Simulation summary

Calculations on the reaction Ir(acac)3 → IrC5H7O2* + C5H7O2* + C5H7O2* (in which further bonds part too; Ir(acac)3 = tris(acetylacetonato)iridium) on bare TiN(100) (1.78 nm² cell, gas at 10 Pa) with transition-state theory on optB88-vdW//r²SCAN+rVV10 (remark: r2SCAN+rVV10 missed its lab check on sticking probabilities; a structure isn't fully relaxed; other bonds change too) yield a log10 of the reverse rate constant in s⁻¹ at 250 °C of -9.3.
With transition-state theory on r²SCAN+rVV10, we obtain for MoO2Cl2 adsorbed on a full inhibitor layer of 3-hexyne (bound by hexyne + H* → C6H11*; 2.5 per nm²), less one molecule per cell, on amorphous HfO2 surface with an OH density of 6.7 nm⁻² (slab cell with a surface area of 1.19 nm²) (remark: not checked against measurements; one patch of a glass that a learned potential made; with estimated vibrations) an Arrhenius parameter Ea of molecular desorption at 400 °C of 0.90 eV, a log₁₀ of the Arrhenius prefactor for desorption of the intact molecule, in s⁻¹, at 400 °C of 17.9, a lg(k_des/s⁻¹), molecular desorption, T = 250 °C of 9.2, a lg(k_des/s⁻¹), molecular desorption, T = 400 °C of 11.2 and a lg(k_des/s⁻¹), molecular desorption, T = 550 °C of 12.4.
With optB88-vdW//r²SCAN+rVV10, we obtain for the reaction [C3H4F3S]* + MoCl5 → Cl* + [C3H4F3S]MoCl4 at a full inhibitor layer of CF3C2H4SH (bound by CF3C2H4SH → C3H4SF3* + ½ H2; 6.1 per nm²) on clean W(110) surface (slab cell with a surface area of 1.48 nm²) (remark: not checked against measurements; the top may be a constrained point on the way into the layer) an ETS − E(separated reactants) of 5.80 eV.
With transition-state theory on HSE06-D3(BJ)//r²SCAN+rVV10, we obtain for bis(ethylcyclopentadienyl)ruthenium adsorbed on a full inhibitor layer of butanethiol (bound by BuSH → C4H9S* + H*; 0.7 per nm²) on SiO2 (amorphous, dried, strained exposed Si, 1.4 free OH/nm²) (slab cell with a surface area of 1.45 nm²) (remark: not checked against measurements; one patch of a glass that a learned potential made; the slab has a lower form; with estimated vibrations) an Arrhenius parameter Ea of molecular desorption at 250 °C of 0.88 eV, a lg(k_des/s⁻¹), molecular desorption, T = 150 °C of 7.7, a lg(k_des/s⁻¹), molecular desorption, T = 250 °C of 9.8 and a lg(k_des/s⁻¹), molecular desorption, T = 350 °C of 11.1.
Calculations on the reaction C3H8ClSi* → CH2* + C2H6ClSi* at a full inhibitor layer of chlorotrimethylsilane (bound by SiMe3Cl → SiC3H8Cl* + ½ H2; 2.5 per nm²) on bare Ru(0001) (1.57 nm² cell) with rev-vdW-DF2//r²SCAN+rVV10 (remark: r2SCAN+rVV10 missed its lab check on layers' densities and losses; some of the layer's molecules broke further as it was packed; the products may lie far above their lowest places) yield a ΔE_rxn to the adsorbed products of -0.29 eV.